According to GW (G0W0@r2SCAN), MgZn5CdS7 (Cm, No. 8) has a computed band gap of 3.4 eV.

According to DFT (PBEsol), Ag2CdSiSSe3 (Cm) has a computed band gap of 0.4 eV.

At the evGW@r2SCAN level, Li4BaP2 (R-3m, No. 166) shows a computed band gap of 1.7 eV.

At the HLE17 level, Al5P2As2Sb (R3m) shows a computed band gap of 1.3 eV.

At the DFT-LDA level, ordered Sn0.2Si0.4Ge0.4 (Cm, No. 8) (at a pressure of 1 GPa) shows a computed band gap of 0.2 eV.

According to GLLB-SC, Ca2SnGeS4 (P2/m, No. 10) has a computed band gap of 2.2 eV.

According to PBEsol0, CsPN2 (Fd-3m, No. 227) has a computed band gap of 5.0 eV.

At the DFT (PBEsol) level, Zr3NbC2N2 (P-6m2, No. 187) shows a computed band gap of 0.0 eV.